Simulation summary

Task: estimate the r2SCAN+rVV10 result for monoclinic Sr<sub>5</sub>CaTe<sub>6</sub> [C2/m].
Answer: distance to the next valence band 0.00 eV

Q: What does r2SCAN meta-GGA give for orthorhombic RbSi<sub>2</sub>BO<sub>6</sub> [P2<sub>1</sub>2<sub>1</sub>2<sub>1</sub>]?
A: The hole mass (along c) is 22 m_e and the hole mass (along b) is 23 m_e.